Simulation summary

quaternary Heusler VFeCoAl by r²SCAN -> mass density 6.80 g/cm^3, energy relative to competing phases 11 meV atom⁻¹, atomisation energy per atom 4.75 eV/atom, DOS at the Fermi level 0.35 per eV per atom
WO(PO4) (P21) by r²SCAN+U+rVV10 -> mass density 5.17 g/cm^3, energy relative to competing phases -12 meV atom⁻¹
Ca4MnO5 (C2/m) by r²SCAN+U -> mass density 3.72 g/cm^3, energy relative to competing phases 17 meV atom⁻¹
α-vanadia by r²SCAN+U -> mass density 3.38 g/cm^3, energy relative to competing phases 11 meV atom⁻¹; vs measured: density = 3.36 g/cm³ (orthorhombic)
Sc4AsTe3 (I4/mmm) by r²SCAN+rVV10 -> mass density 5.49 g/cm^3, energy relative to competing phases 87 meV atom⁻¹, atomisation energy per atom 4.81 eV/atom, DOS at the Fermi level 0.48 per eV per atom
MgFeGaO4 (Imma, no. 74) by r²SCAN+U -> mass density 4.78 g/cm^3, energy relative to competing phases 38 meV atom⁻¹
Mg3CrO6 (R-3) by r²SCAN -> mass density 3.63 g/cm^3, energy relative to competing phases 211 meV atom⁻¹, atomisation energy per atom 4.91 eV/atom
Mg2GaSbN4 (Pmn21) by r²SCAN -> mass density 4.79 g/cm^3, energy relative to competing phases 0 meV atom⁻¹, atomisation energy per atom 4.06 eV/atom
NiVF6 (R-3) by r²SCAN+U -> mass density 3.87 g/cm^3, energy relative to competing phases -20 meV atom⁻¹
cryolite-type Na3CuF6 by r²SCAN+U -> mass density 3.43 g/cm^3, energy relative to competing phases -63 meV atom⁻¹
CoNiSi (Pnma, no. 62) by r²SCAN -> mass density 7.58 g/cm^3, energy relative to competing phases 6 meV atom⁻¹, atomisation energy per atom 5.10 eV/atom, DOS at the Fermi level 0.53 per eV per atom
orthorhombic platinum monosilicide by r²SCAN -> mass density 12.29 g/cm^3, energy relative to competing phases -32 meV atom⁻¹, atomisation energy per atom 5.86 eV/atom, DOS at the Fermi level 0.22 per eV per atom; vs measured: density = 12.47 g/cm³ (orthorhombic)
Ruddlesden-Popper Sr3Fe2O7 by r²SCAN -> mass density 5.49 g/cm^3, energy relative to competing phases 0 meV atom⁻¹, atomisation energy per atom 5.31 eV/atom, DOS at the Fermi level 0.12 per eV per atom
BaSrSiSe4 (P21/m) by r²SCAN+rVV10 -> mass density 4.69 g/cm^3, energy relative to competing phases 29 meV atom⁻¹, atomisation energy per atom 4.48 eV/atom
AgZnInTe3 (Cm, no. 8) by r²SCAN+rVV10 -> mass density 5.88 g/cm^3, energy relative to competing phases 14 meV atom⁻¹, atomisation energy per atom 2.88 eV/atom
Mn2ZnN (Cmcm), no spin by r²SCAN -> mass density 7.89 g/cm^3, atomisation energy per atom 3.01 eV/atom, DOS at the Fermi level 1.229 per eV per atom